Computed values

Task: estimate the r2SCAN+rVV10 result for a free-standing (100) slab of polar orthorhombic (Pca21) Hf₀.₅Zr₀.₅O₂ with 6 cation layers (polar axis along c, alternating Hf and Zr planes, 1 HCl adsorbed per 26 Å² surface cell on each side) (remark: not checked against measurements; sensitive to the arrangement of H; the k-mesh can miss a band edge).
Answer: ionization potential of the positively poled surface 7.55 eV, E_vac − E_VBM at the negative polar surface 7.77 eV, P+ surface electron affinity 3.78 eV, depth of the conduction band minimum below the vacuum level of the negative polar face 4.00 eV and calculated bandgap energy (counting any surface states) 3.77 eV

Q: What does DFT (r2SCAN) give for polar o-ZrO₂ with 3.12% of the cations replaced by Be and 1.56% of the O sites left vacant as compensation ((111) layer strained biaxially by -2%, random alloy modelled by a single Zr₃₁BeO₆₃ SQS, no domain walls, long axis as 1 and polarization direction as 3, fluorite taken as the nonpolar reference) (remark: not checked against measurements)?
A: The C44 is 84 GPa, the C55 is 89 GPa and the C66 is 119 GPa.

Q: What does r2SCAN + T-matrix and Boltzmann transport give for Fe on Sn's site in rutile SnO2 (P42/mnm) (charge +1, 3 unpaired electrons, no free-carrier scattering, 1e20 defects/cm³, 300 K, relaxation-time approximation) (remark: this method missed its lab check on dopants that give free carriers; the defect's scattering is probably a little low; leaves out scattering by the defect's spin or reorientation; the change in the bonds probably reaches beyond the atoms calculated)?
A: The phonon frequency at 50% cumulative lattice thermal conductivity is 2.6 THz and the cutoff phonon mean free path for 50% accumulation of κ_lat is 88 nm.

Q: What does r2SCAN with HSE06 band edges give for an interstitial Li atom in calcium difluoride (CaF₂) (Fm3̄m, No. 225) (at the chemical-potential limit giving the lowest formation energy, Δμ(Li) = 0 eV (elemental reference)) (remark: a lower state may be missing; not checked against measurements)?
A: The defect formation energy at the valence band maximum (q = +1) is -6.03 eV and the formation energy with the Fermi level at midgap is -1.31 eV.

Q: What does DFT (r2SCAN) give for a Ge dopant on a Si site in rhodium monosilicide (RhSi) (Pnma, No. 62) (remark: not checked against measurements)?
A: The formation energy relative to the most stable Ge site in the extreme Rh-rich limit, where a native defect has zero formation energy is 0.00 eV, the formation energy relative to the most stable Ge site in the extreme Si-rich limit, where a native defect has zero formation energy is 0.21 eV and the relative formation energy of Ge (most stable site = 0) at chemical potentials midway between the two limits is 0.00 eV.

Q: What does spin-polarized r2SCAN+rVV10 on geometries relaxed without spin give for a short-circuited thin-film capacitor of (001)-oriented P4mm BaTiO₃ contacted by the SrO planes of two SrRuO₃(001) electrodes (monodomain ferroelectric of 17 cation planes with TiO₂ terminations, cubic-perovskite-type SrRuO₃ epitaxially strained to it, atomically sharp interfaces) (remark: the same calculation in r2SCAN+rVV10 missed its lab check; includes any change in the interface's bonding)?
A: The n-type SBH difference between polarization states (away from minus toward the electrode) is 0.72 eV.

Q: What does DFT (r2SCAN) give for the 90° Shockley partial dislocation on the basal plane in carborundum (SiC) (P6₃mc, No. 186) (4H polytype, Burgers vector 1/3⟨1-100⟩, line along ⟨11-20⟩, glide plane (0001), core structure: glide set, with the double-period reconstruction, dipole array with cores 19 Å apart) (remark: not checked against measurements)?
A: The smallest Si-C bond distance at the C core of the dislocation is 1.82 angstrom, the max. Si-C bond length, C core is 2.00 angstrom, the minimum C-C bond length at the C core is 1.68 angstrom and the longest C–C bond length in the C dislocation core is 1.69 angstrom.

Task: estimate the LAK on r2SCAN geometries result for a Ga atom (bonded to 5 O; 2.81 Å from the defect) at interstitial H (charge -1; as a hydroxyl; nearest metals Zn at 2.5 Å, Ga at 2.5 Å, Ga at 2.6 Å, Ga at 2.8 Å and Ga at 3.2 Å) in amorphous In-Ga-Zn-O (In:Ga:Zn = 2:3:1) (remark: such values missed their lab check; a learned potential made the glass; metals trap two of the electrons, and in HSE06 such forms are almost never as stable as charge +1).
Answer: ⁷¹Ga quadrupole coupling constant (C_Q) -12.4 MHz

Q: What does DFT (PBEsol) give for an interstitial F atom in scandium trialuminide (Al₃Sc) (Pm3̄m, No. 221) (remark: not checked against measurements)?
A: The formation energy relative to the most stable F site in the extreme Al-rich limit, where a native defect has zero formation energy is 0.90 eV, the formation energy relative to the most stable F site in the extreme Sc-rich limit, where a native defect has zero formation energy is 0.32 eV and the relative formation energy of F (most stable site = 0) at chemical potentials midway between the two limits is 0.00 eV.

Q: What does r2SCAN+rVV10 give for RuO4 adsorbed on clean amorphous Al₂O₃ (slab cell with a surface area of 1.11 nm²) (remark: one patch of a glass that a learned potential made)?
A: The molecular ΔE_ads (negative for binding) is -1.64 eV.

Task: estimate the r2SCAN+rVV10 result for NH₃ on clean anatase TiO₂(101) (non-dissociative adsorption, θ = 0.86 nm⁻²).
Answer: shortest interfacial N-Ti bond, adsorbate N to substrate Ti 2.27 angstrom and largest change in N-H bond length on adsorption 0.006 angstrom

Q: What does DD-r2SCAN give for a monovacancy neighboring an interstitial F atom in germanium (Ge) (total magnetic moment 1 μB for q = 0 and 2 μB for q = -1) (remark: the spin is unsure)?
A: The charge-state transition level (0/-1) referenced to the VBM is 0.25 eV and the charge-state transition level (0/-1) under the CBM is 0.45 eV.

Task: estimate the DFT (r2SCAN) result for the asymmetric 35.4° grain boundary (1 -4 1)/(-11 -4 5) (Σ27) in L12 Al3Lu (remark: not checked against measurements).
Answer: γGB 1.06 J m-2

Q: What does HSE06 at r2SCAN's lattice give for an interstitial H atom in monoclinic hafnium dioxide (P2₁/c, No. 14) (q = -1, point group C1)?
A: The mean separation of the defect's hydrogen atom from 2 neighbouring hafnium atoms is 1.990 angstrom.

Task: estimate the HSE06 on r2SCAN+rVV10 geometries result for untwisted double-layer MoSe₂ with staggered AbA BcB stacking order (anion sites in capitals, lowest plane first, at a biaxial strain of -1%) (remark: not checked against measurements).
Answer: energy separation of the two uppermost valence bands at the K point 48 meV and interlayer electrostatic potential difference (top minus bottom, averaged over each layer's atoms) -42.0 mV

Task: estimate the harmonic transition-state theory on RPBE//rev-vdW-DF2 result for the ring-opening step cyclo[CCH(O)CHCCHCH]* -> CHCCHCHCCHO* on the W(110) surface.
Answer: log10 of the forward rate coefficient in s⁻¹ at 200 °C 10.8, log10 of the forward rate coefficient in s⁻¹ at 300 °C 11.3, log10 of the forward rate coefficient in s⁻¹ at 400 °C 11.7 and log10(k_rev/s⁻¹) at 300 °C -4.9

Task: estimate the r2SCAN+rVV10 result for the Mo/o-Hf₀.₅Zr₀.₅O₂/Mo stack in short circuit ((001)-oriented Pca2_1 film, (110)-oriented metal) (8 cation planes thick, ordered alloy, bcc Mo strained to fit the film, abrupt single-domain model, polarization counted from cubic fluorite, with Nb in place of all the outermost cations and 1/2 O added for each outermost cation at its top interface, polarized toward the top interface, at the interface that the polarization points away from) (remark: not checked against measurements).
Answer: number of contacts from film Hf to electrode Mo, normalized by interface area 12.6 per nm², closest Hf(film)···Mo(electrode) contact 2.94 angstrom and mean separation of film Hf and electrode Mo atoms in contact across the interface 3.41 angstrom

Q: What does transition-state theory on PBE0-D3(BJ) give for the gas-phase reaction GaMe2(NHiPr) → GaMe2(NH2) + propene (remark: not checked against measurements)?
A: The lg(k∞/s⁻¹) at T = 200 °C is -18.4, the lg(k∞/s⁻¹) at T = 300 °C is -12.8 and the lg(k∞/s⁻¹) at T = 400 °C is -8.9.

Q: What does RPBE//rev-vdW-DF2 give for the reaction Si3H8* → SiH3SiH2* + SiH3* on Si-terminated tetragonal MoSi2(112) (remark: the reactant is unbound in this method, so this means little)?
A: The intrinsic activation energy of the surface step, from the adsorbed reactant is 0.76 eV.

Q: What does HSE06 on r2SCAN geometries give for an In atom (neighbours O at 2.10, 2.10, 2.16 and 2.60 Å; nearest metal Zn at 2.91 Å; 2.24 Å from the defect) with the most spin in its sphere at an O vacancy (charge +1; the missing O was bonded to 1 In and 2 Zn; nearest metals Zn at 1.7 Å, In at 2.2 Å, Zn at 2.3 Å, Zn at 3.7 Å and In at 4.0 Å) in a-InGaZnO₄ at a low density of 5.24 g/cm³ (remark: a learned potential made the glass; this form is never the stable one in HSE06)?
A: The s-like net spin within the atom's PAW radius is 0.114 electrons, the np↑ − np↓ within the atomic PAW sphere is 0.080 electrons and the d contribution to the atomic spin moment inside the PAW sphere is 0.009 electrons.

Task: estimate the PBEsol ΔSCF on r2SCAN+rVV10 geometries result for a Mo atom (in C8H19MoN2O; bonded to 2 N and O, and to O of the surface) of the adsorbed product of the step O-Mo(NtBu)2(NMe2)* + H2O → O-Mo(NtBu)2(OH)* + HNMe2 (earlier: Mo(NtBu)2(NMe2)2 binds at O-H and loses NMe2 as HNMe2) on α-cristobalite SiO2(101) with 4.9 single silanols per nm² (coverage 0.61 per nm²) (remark: not checked against measurements; the product may have lower forms; less sure for a transition metal in a compound).
Answer: core-level Mo 3d5/2 binding-energy shift (relative to Mo bonded to 4 N in gaseous Mo(NtBu)2(NMe2)2) 1.56 eV

Task: estimate the hybrid DFT (HSE06) result for oxygen vacancy with 2 incorporated chlorine atoms near the interface of amorphous Al₂O₃ on amorphous InGaZnO₄ (0.6 Å deep in a-Al₂O₃, measured from interface 1) (remark: one site in one model; this method missed its lab check).
Answer: isotropic 17O hyperfine splitting constant of the atom bearing the most spin density, in the +1 charge state -79.3 MHz

Q: What does rev-vdW-DF2 give for the dissociation of SiOC(CH₃)(CHC(CH₃)(O))* into acac* and Si* on Mo(111) (acac: acetylacetonate) (remark: the barrier may be too low, as DFT didn't follow the whole path)?
A: The length of the breaking O-Si bond in the transition state is 2.22 angstrom, the absolute value of the transition-state imaginary frequency, frozen slab is 53 cm^-1, the net Bader charge of the adsorbate at the transition state is -1.32 e and the ZPE difference between transition state and initial state is -0.03 eV.

Task: estimate the scalar-relativistic r2SCAN result for an isolated Zr⁰–Cs⁰ atom pair (lowest electronic state located, positive if the negative end points away from Cs).
Answer: dipole moment at R = 2.4 Å 4.58 D, dipole moment at R = 2.6 Å 5.76 D, dipole moment at R = 2.8 Å 5.66 D and dipole moment at R = 3 Å 7.57 D